Compound & Theory & Energy from the start [eV] \\
\hline
Si: silicon with 2 B added and 3 Si removed, in charge state −2, structure e47b83 & PBEsol & -0.44 \\
MgO: MgO with 1 C, 2 O, 1 Ti and 1 H added, and 1 Mg removed, in charge state +1, structure dd87c3 & DFT (r2SCAN) & -0.28 \\
Ru: the Ru(0001) surface with 1 C, 2 N and 2 H added, structure 117d50 & PBEsol & -0.33 \\
Al2O3: α-Al2O3 with 2 C, 1 O and 1 Si added, and 3 Al removed, in charge state +1, structure 09baca & PBEsol & 0.35 \\
TiN: the TiN(001) surface with 3 O added, structure f76831 & PBEsol & -1.06 \\
Cu: the Cu(111) surface with 2 C and 3 O added, structure dbd640 & PBEsol & 0.10 \\
MoS2: monolayer MoS2 with 1 Mo, 1 N and 2 O added, and 2 S removed, structure 80e487 & PBEsol & 0.07 \\
SiC: 4H-SiC with 1 B and 1 N added, and 1 C removed, structure 373d75 & PBEsol & 0.17 \\
HfO2: monoclinic HfO2 with 2 O added, in charge state −2, structure b8ed65 & PBEsol & -0.26 \\
GaAs: GaAs with 3 As added, in charge state −1, structure efc6e0 & PBEsol & -0.26 \\
GaN: GaN with 1 In, 2 N and 1 Si added, and 2 Ga removed, in charge state +1, structure 960c1d & DFT (r2SCAN) & -2.58 \\
WSe2: monolayer WSe2 with 2 Nb added, and 1 Se and 2 W removed, structure 21531b & PBEsol & -0.31 \\
α-quartz SiO$_2$ with 1 extra F, 2 extra Ge, 2 extra O and 2 missing Si (charge state −1, configuration 584487) & PBEsol & -1.39 \\